Calculated properties

formula, space group, case, theory, remark, substitution energy [eV]
orthorhombic MgSiN2, Pna21, "F substituting for N (site 2 of 2), 1 in 16", vdW-DF-cx, doubtful: it includes the strain energy of another functional's geometry, 0.94
In2GaSb3, P2_1, "cadmium atom occupying a gallium lattice site (Cd_Ga), 1 in every 4 substituted", DFT (LDA), doubtful: it includes the strain energy of another functional's geometry, 0.56
ScGeTaO6, P4_2nm, "titanium atom occupying a scandium lattice site (Ti_Sc), 1 in every 4 substituted", DFT (PBEsol), -, 1.49
LaAuGa2, R-3m, "silicon atom occupying a gallium lattice site (Si_Ga), 1 in every 16 substituted", mBEEF, doubtful: it includes the strain energy of another functional's geometry, 0.29
In6N2P3As, Cm, "Te substituting for As, 1 in 4", hybrid DFT (HSE06), doubtful: it includes the strain energy of another functional's geometry, -0.04
Sc4CoNi3, P4/mmm, "aluminum atom occupying a nickel lattice site (Al_Ni) (site 2 of 2), 1 in every 12 substituted", SevenNet-l3i5 (machine-learned potential), -, 0.29
A15 Nb3Sn, Pm-3n, "yttrium atom occupying a niobium lattice site (Y_Nb), 1 in every 24 substituted", AM05, doubtful: it includes the strain energy of another functional's geometry, 0.89
CuAlSSe, Cc, "phosphorus atom occupying a sulfur lattice site (P_S), 1 in every 10 substituted", PET-OMat-S (machine-learned potential), -, 1.22
Ga2Al3O8, C2/m, "nitrogen atom occupying an oxygen lattice site (N_O) (site 1 of 3), 1 in every 16 substituted", DFT (LDA), doubtful: it includes the strain energy of another functional's geometry, 5.36
Au3Zn, P-6m2, "gallium atom occupying a zinc lattice site (Ga_Zn), 1 in every 9 substituted", DFT (r2SCAN), doubtful, 0.02
Mg3YRhNi7, R3m, "Au substituting for Rh, 1 in 4", SevenNet-l3i5 (machine-learned potential), -, 0.06
Cu2CdGeS3Te, Cm, "phosphorus atom occupying a sulfur lattice site (P_S) (site 1 of 2), 1 in every 12 substituted", DFT (LDA), doubtful: it includes the strain energy of another functional's geometry, 1.34